Simulation summary

Ti2N2S (Cmc21), -1% uniaxial strain along [001]; HISS; calculated band gap 2.5 eV
C18H12N4 (P-1), -1.5% biaxial strain in the (001) plane; DD-r²SCANH; calculated band gap 3.2 eV
hexagonal ordered Ti<sub>1.5</sub>Zr<sub>0.5</sub>BiP (P-6m2, #187), under 5 GPa; GGA-PBEsol; calculated band gap 0.0 eV
Lu9ZnGa2 (Cmmm); HISS; calculated band gap 0.0 eV